formula	symmetry	system	method	result
TaCo4Al3	P4/mmm	-	WC	density of states within about 0.2 eV of the Fermi level 0.414 states/eV per atom
erbium phosphide	P63/mmc	-	PBEsol	density of states within about 0.2 eV of the Fermi level 3.468 states/eV per atom; mean Fermi velocity 0.566 10⁵ m/s; spin polarisation near the Fermi level -92.57 %
AlPd2Pt	Fmmm	-	r2SCAN	density of states within about 0.2 eV of the Fermi level 0.555 states/eV per atom
CuPt5	Amm2	-	TPSS	density of states within about 0.2 eV of the Fermi level 1.540 states/eV per atom
Ba2Zr2N5	P4/mmm	-	LDA	density of states within about 0.2 eV of the Fermi level 0.672 states/eV per atom
MnCuRb2Cl6	P-3m1	-	revTPSS	density of states within about 0.2 eV of the Fermi level 0.770 states/eV per atom; spin polarisation near the Fermi level -14.35 %; largest spin moment on one atom 4.157 μB
Ta2SiC	P63/mmc	-	vdW-DF3-opt1	density of states within about 0.2 eV of the Fermi level 0.330 states/eV per atom
Hf2ScAs	Cmcm	-	PBEsol	density of states within about 0.2 eV of the Fermi level 0.892 states/eV per atom; shear modulus (Hill average) 57.11 GPa; Young's modulus (Hill average) 146.5 GPa; Poisson's ratio (Hill average) 0.283; longitudinal speed of sound in a polycrystal 4.353 km/s; transverse speed of sound in a polycrystal 2.395 km/s
Ag2Y3La	P4/mmm	-	r²SCAN+SOC	density of states within about 0.2 eV of the Fermi level 1.040 states/eV per atom
bcc tantalum metal	-	(111) biaxial strain, ε∥ = +1%, ε⊥ = 0	LAK	density of states within about 0.2 eV of the Fermi level 1.302 states/eV per atom; mean Fermi velocity 5.631 10⁵ m/s; energy relative to the unstrained cell 5.225 meV/atom; mean in-plane stress, positive in tension 4.321 GPa
La3Ru2Si3	C2/m	on the lattice of La3Ru2Ge3	PBEsol	density of states within about 0.2 eV of the Fermi level 0.520 states/eV per atom
Ti2CrRh	P4/mmm	-	r²SCAN+SOC	density of states within about 0.2 eV of the Fermi level 0.750 states/eV per atom